DFT results

CuRbS3U in Cmcm
functional: r2SCAN
spin polarisation at Fermi level: 100 %

Al4Fe7Ga in P-3m1
functional: r2SCAN
spin polarisation at Fermi level: -35 %

CoPt2 in Pnma
functional: r2SCAN
spin polarisation at Fermi level: -31 %

FeNi2Pd9 in P4/mmm
functional: r2SCAN
spin polarisation at Fermi level: -59 %

AgBa4Ge in C2/c
functional: r2SCAN
spin polarisation at Fermi level: 15 %

La2NiSr in R3m
functional: r2SCAN
spin polarisation at Fermi level: 3 %

AgBa4 in Fdd2
functional: r2SCAN
spin polarisation at Fermi level: 33 %

AmO8P2Sn in C2/m
functional: r2SCAN
spin polarisation at Fermi level: 98 %